Simulation summary

WPtAu (space group P4/nmm) by DFT (r2SCAN) → shear modulus 56.7 GPa, Young's modulus 157 GPa, Poisson ratio 0.38, density 19.7 g/cm³, hydrostatic bulk modulus 219 GPa, universal anisotropy index 1.7
Hf-Mn-Ga compound Hf4MnGa3 (space group Pmm2, no. 25) by DFT (r2SCAN) → sizes of spin moments (with spin-orbit coupling, Mn) 3.09 μB
nickel titanium vanadium sulfide NiTiVS4 (space group Imma, no. 74) by DFT (r2SCAN) → mean Bader charge (Ni) 0.66 e, mean Bader charge (Ti) 1.81 e, mean Bader charge (V) 1.51 e, mean Bader charge (S) -0.99 e
zirconium aluminum oxide Zr3Al2O (space group P4132, no. 213) by DFT (r2SCAN) → interband ε2 (0.5 eV) 55, interband ε2 (0.75 eV) 37, interband ε2 (1 eV) 39, interband ε2 (1.25 eV) 31, interband ε2 (1.5 eV) 26, interband ε2 (2 eV) 20